{"compound": "CrCsO4Tl", "space_group": "P21/m", "method": "r2SCAN", "theoretical band gap [eV]": 2.71}
{"compound": "VMoPt2", "space_group": "P4/mmm", "method": "r2SCAN", "reflectance (450 nm) [%]": 62, "reflectance (550 nm) [%]": 63, "reflectance (633 nm) [%]": 63, "reflectance (650 nm) [%]": 63}
{"compound": "C6H12BNO6", "space_group": "C2221", "method": "r2SCAN+rVV10", "mean Bader basin volume (C) [Å³]": 7.0, "mean Bader basin volume (H) [Å³]": 5.4, "mean Bader basin volume (B) [Å³]": 1.2, "mean Bader basin volume (O) [Å³]": 16.1, "mean Bader basin volume (N) [Å³]": 15.3}
{"compound": "Au9Ca2MgZn2", "space_group": "C222", "method": "r2SCAN", "states at the Fermi level per eV per atom of its element (Ca 3d)": 0.28, "states at the Fermi level per eV per atom of its element (Au 5d)": 0.047, "states at the Fermi level per eV per atom of its element (Zn 3d)": 0.005}
{"compound": "Li2CdSn", "space_group": "F-43m", "method": "r2SCAN", "mean Bader basin volume (Li) [Å³]": 4.1, "mean Bader basin volume (Cd) [Å³]": 28.8, "mean Bader basin volume (Sn) [Å³]": 40.5}
{"compound": "Y3InO", "space_group": "P-1", "method": "r2SCAN+rVV10", "formation energy [eV per atom]": -1.54}
{"compound": "Ti3Co2Pt", "space_group": "P4/mmm", "method": "r2SCAN", "volume [Å³ per atom]": 14.2}
{"compound": "CrF6Pd", "space_group": "P-1", "method": "r2SCAN+U", "mean Bader charge (Pd) [e]": 1.66, "mean Bader charge (Cr) [e]": 2.11, "mean Bader charge (F) [e]": -0.63}